We ran r2SCAN+rVV10 on monoclinic neodymium orthoantimonate [P2₁/c, #14] and found that its atomic volume is 13.2 A^3/atom. When rhombohedral PdNiAg₂F₆ [R3̄, #148] is calculated with r2SCAN+U, the total magnetic moment per atom is 0.00 μB/atom.